Formula & Space group & Case & Method & Largest atomic shift in the host crystal [angstrom] \\
\hline
Y$_{2}$Pt$_{4}$Ge$_{3}$Si & P$\bar{4}$m2, No. 115 & neutral point defect Ar$_\text{i}$, supercell of 30 atoms & r2SCAN meta-GGA & 0.790 \\